Simulation summary

trigonal CsRb2Na15As6 in P31m / r²SCAN (remark: doubtful: the gap is so narrow that the bands may be inverted) / conduction-band effective mass 0.09 m0
triclinic BaSn2Te3 in P-1 / HSE12s (remark: doubtful) / conduction-band effective mass 0.16 m0